Formula & Space group & Case & Functional & Remark & Result \\
\hline
Cl interstitial in amorphous In-Ga-Zn-O (In:Ga:Zn = 1:1:2) & - & at a site where it rests at charge -1 as a chloride ion, with Cl bonded to Zn at 2.46 Å, Zn at 2.56 Å, Zn at 2.61 Å, In at 2.72 Å, Fermi level at the conduction band minimum, against ½Cl2 & HSE06 (relaxed in HSE06) & a learned potential made the glass; not checked against measurements; one site in one model & defect formation energy, q = -1 -0.82 eV \\
gaseous BiO⁻ & - & triplet, anion of: bismuth monoxide & ωB97X-D3(BJ) & - & Bi–O interatomic distance 1.956 Å \\
a 3-atom Ta cluster on Si(111), with one CH3 on each top Si atom & - & unreacted with the surface & r²SCAN+rVV10 & this method missed its lab check; may include a change of the surface itself; rests on an intact structure that is metastable against reacting with the surface & energy of the heaped or upright form less the flat-lying form -0.82 eV \\
bare α-Al2O3(0001) & - & ordered monolayer of the sulfonic acid C18H38O3S (R-SO3H → RSO3* + H*, R = octadecyl, H* on a surface anion), 2.56 molecules per nm², 1 per cell & BEEF-vdW on rev-vdW-DF2 geometries & not checked against measurements & reaction energy per molecule relative to the uncoated surface and gas-phase molecules (negative = favorable) -3.89 eV \\
gas-phase dissociative ionization e⁻ + V(O)Me → VMe⁺ + O + 2 e⁻ & - & - & B2GP-PLYP-D3(BJ)//ωB97X-D3(BJ) & not checked against measurements; a structure keeps a stray imaginary mode & thermodynamic threshold energy at 0 K 13.25 eV \\
amorphous InGaZnO4 of low density (5.53 g/cm³) & - & H atom (neighbours Ga at 1.68 Å (which has 3 O), In at 1.92 Å (4 O); nearest O at 2.67 and 2.71 Å) at an O vacancy holding one H (charge 0; as H on metal; the missing O was bonded to 3 In and 1 Ga; nearest metals In at 1.9 Å, Zn at 2.1 Å, In at 2.3 Å, Ga at 3.0 Å and Ga at 3.5 Å) & HSE06 on r²SCAN geometries & not checked against measurements; a learned potential made the glass; this form is never the stable one in HSE06 & isotropic ¹H HFCC 6.5 MHz; smallest-magnitude principal value of the ¹H hyperfine tensor 5.2 MHz; ¹H HFCC (intermediate-magnitude principal component) 5.5 MHz; strongest principal hyperfine coupling to the hydrogen-1 nucleus 8.7 MHz \\
hydroxylated monoclinic ZrO2(-111), with 4.5 bridging OH per nm² & - & N atom (in C9H24HfN3; bonded to 2 C and Hf, and to Zr of the surface; one of 2 alike) of the adsorbed product of the step O-H* + Hf(NEtMe)4 → O-Hf(NEtMe)3* + HNEtMe, coverage 0.75 per nm² & r²SCAN ΔSCF on r²SCAN+rVV10 geometries & not checked against measurements; the product may have lower forms & N 1s core-electron binding energy (CEBE) relative to that of N with 2 C and one Hf as bonded neighbors in the free TEMAH molecule -0.25 eV; nitrogen 1s chemical shift (initial-state part only) vs. N bonded to 2 C and Hf in gas-phase tetrakis(ethylmethylamino)hafnium 0.79 eV; final-state contribution to the N 1s core-level shift relative to N bonded to 2 C and Hf in gas-phase Hf(NEtMe)4 -1.04 eV \\
shorted FeCAP made of (001)-oriented Pca21 Hf0.5Zr0.5O2 and Mo(110) electrodes & - & ordered-alloy slab of 8 cation planes, bcc Mo strained to fit the slab, abrupt single-domain approximation, all terminating cations at the upper interface exchanged for Y with 1/2 O taken out there for each, downward polarization with respect to cubic fluorite & r²SCAN+rVV10 & not checked against measurements & polarisation along the film normal at mid-thickness as a proportion of its bulk value 67 % \\
coherent epitaxial Ru layer on clean ZrN(100) & - & - & RPBE & the same calculation in r2SCAN+rVV10 missed its lab check on wetting; a stack has a lower form in a 2×2 cell & ΔE per atom for adding monolayer 2 from unstrained bulk metal 0.31 eV; ΔE per atom for adding monolayer 3 from unstrained bulk metal 0.21 eV \\
splitting of surface-bound SiF2I into surface-bound SiF2 and one iodine adatom on the nickel/silicon-terminated (010) face of NiSi (b the shortest axis, c the longest) & - & - & harmonic transition-state theory on RPBE//rev-vdW-DF2 & - & log10(k_f/s⁻¹) at 200 °C 10.1; log10(k_f/s⁻¹) at 300 °C 10.6; log10(k_f/s⁻¹) at 400 °C 10.9; 300 °C reverse rate constant per site at unit coverages, log10(k/s⁻¹) 5.9 \\
amorphous ternary oxide containing indium and gallium in a mole ratio of 1 to 5 & - & Ga atom (neighbours O at 1.85, 1.86, 1.88 and 1.90 Å; nearest metal Ga at 2.77 Å; 3.15 Å from the defect) at an O vacancy (charge +2; the missing O was bonded to 3 Ga; nearest metals Ga at 2.1 Å, Ga at 2.6 Å, Ga at 2.7 Å, Ga at 3.1 Å and Ga at 3.4 Å) & r²SCAN ΔSCF & not checked against measurements; a learned potential made the glass; includes a lasting rearrangement of the glass; without the cell's charged background, about 0.2 eV higher per unit of positive charge & ΔE_B(Ga 2p) with respect to the pristine-film Ga average 0.56 eV \\
gas-phase reaction GaMe2(SiCl3) → GaMe2 + SiCl3 & - & - & PBE0-D3(BJ) & not checked against measurements & BDE at 298 K 292.9 kJ/mol; entropy of reaction at 298 K and 1 bar 155 J/(mol K) \\
decomposition of surface-bound CF into carbon and F adatoms on Rh(111) & - & - & harmonic transition-state theory on rev-vdW-DF2 & this method missed its lab check on barriers & log10(k_f/s⁻¹) at 200 °C -2.4; log10(k_f/s⁻¹) at 300 °C 0.3; log10(k_f/s⁻¹) at 400 °C 2.2; 300 °C reverse rate constant per site at unit coverages, log10(k/s⁻¹) 3.5 \\
a-In–Ga–Zn–O with cation ratio In:Ga:Zn = 1:2:1 & - & O atom (neighbours Ga at 1.81 Å (which has 4 O), In at 2.10 Å (5 O), In at 2.19 Å (6 O); 2.87 Å from the defect) at an O vacancy (charge +2; the missing O was bonded to 1 In, 1 Ga and 1 Zn; nearest metals Zn at 2.1 Å, Ga at 2.7 Å, In at 2.9 Å, Zn at 3.4 Å and Ga at 3.5 Å), convolved with a 1 eV broadening function, energies calibrated on the observed peak of ZnO & LAK with a full core hole on r²SCAN geometries & such values missed their lab check; a learned potential made the glass; includes a lasting rearrangement of the glass & X-ray absorption onset E_onset at the O K edge (0.25 Mb criterion) 531.68 eV; O K-edge absorption centroid position in the 528–548 eV window 538.34 eV; O K-edge XAS peak position (1st of 3 peaks) 534.4 eV; energy position of oxygen K-edge XANES peak 2 of 3 539.4 eV; O K-edge XAS peak energy E_peak (3rd of 3) 545.4 eV \\
CHOH adsorbed on Mo(110) with an O precoverage of 6.2 nm⁻² & - & slab cell with a surface area of 1.12 nm² & r²SCAN+rVV10//rev-vdW-DF2 & the same calculation in rev-vdW-DF2 missed its lab check on clean surfaces & formation energy relative to CH4(g), H2O(g) and H2(g) 1.25 eV \\
the reaction SiF2CH3* → SiFCH3* + F* on Si-terminated tetragonal WSi2(112) & - & - & RPBE//rev-vdW-DF2 & not checked against measurements & ΔE_rxn (species adsorbed separately) 0.03 eV \\
fourth transition state in the aqueous cleavage of the Si-O bond of Si(NHSiH3)(OSiH3)(OH)-OSiH3 (a cluster model of silicon oxynitride) by water & - & 3 further explicit waters, in pure water, associative path; at this point: Si-O breaks & B3LYP-D4/C-PCM & - & r(Si–O_leaving) 2.264 Å; absolute value of the imaginary frequency 97 cm-1 \\
pristine TiN(100) & - & MoO2Cl2 adsorbed on a full inhibitor layer of pyridine (bound by pyridine → C5H4N* + ½ H2; 4.5 per nm²), 1.78 nm² supercell, gas pressure 10 Pa & transition-state theory on rev-vdW-DF2//r²SCAN+rVV10 & not checked against measurements; the adsorbed precursor is ionized, so this holds only at about one per cell; with estimated vibrations & log10 θ_mol,eq (fractional, non-reactive) at 400 °C -6.5 \\
Al5 Mo1 & R-3c, #167 & off-center substitutional Cl at the Mo site & r²SCAN + defect scattering theory & not checked against measurements & direction-averaged residual resistivity per atomic percent in the dilute limit 68.0 μΩ cm per at.%; dρ_0,a/dc (c → 0) 72.3 μΩ cm per at.%; specific residual resistivity along the c axis (dilute limit) 59.2 μΩ cm per at.% \\
a-In–Ga–Zn–O with cation ratio In:Ga:Zn = 3:1:2 & - & Ga atom (bonded to 4 O; to 5 O without the defect; 2.18 Å from the defect) at an O vacancy (charge +2; the missing O was bonded to 3 In and 1 Ga; nearest metals Ga at 2.2 Å, In at 2.3 Å, In at 2.4 Å, In at 2.5 Å and Zn at 3.2 Å) & HSE06 on r²SCAN geometries & such values missed their lab check; a learned potential made the glass; the sign means little, as η is near 1 & nuclear quadrupole coupling constant C_Q of ⁷¹Ga -14.4 MHz \\
wurtzite GaN with Zn on 16.7% of the cation sites and Nb on 8.33% of the cation sites & - & stress-free, one quasi-random Ga36Zn8Nb4N48 cell, uniform polarization reversal through the layered hexagonal structure & r²SCAN+rVV10 & not checked against measurements & switching barrier E_b 367.1 meV per formula unit; E_reversed − E_initial (dopants fixed in place) 1.8 meV per formula unit; P_sp (half the switching charge along c) 131.4 μC/cm² \\
gas-phase reaction Si(CH3)3(OCH3) + Si(OH)3(Si(OH)3) → Si(CH3)3(Si(OH)3) + Si(OH)3(OCH3) & - & second reactant: a molecular model of an oxygen vacancy, which is an Si-Si bond; surface modeled: silica & ωB97X-D3(BJ) & - & Si–O interatomic distance for the bond that reacts in the first reactant 1.66 Å; Mayer bond order of the reacting Si-O bond in the first reactant 1.12; net charge on the Si atom in reactant 1 by Hirshfeld partitioning 0.43 e; length of the Si-Si bond of the second reactant that undergoes reaction 2.32 Å; Si-Si Mayer bond order (reacting bond, second reactant) 0.88; Hirshfeld charge of the reacting Si atom in the second reactant 0.42 e \\
GSF configuration at 50% of the 1/6[11-2] slip vector on (111) in a chemically disordered fcc Cu0.917Ti0.083 alloy & - & before any segregation & PBEsol on r²SCAN geometries & not checked against measurements & generalized stacking fault energy (GSFE) 164 mJ/m² \\
gas-phase dissociative electron attachment e⁻ + TaO(OMe)2 → Ta(OMe)2⁻ + O & - & - & r²SCAN-D4//ωB97X-D3(BJ) & not checked against measurements; a ground state's spin is unsure & thermodynamic threshold energy at 0 K 7.74 eV \\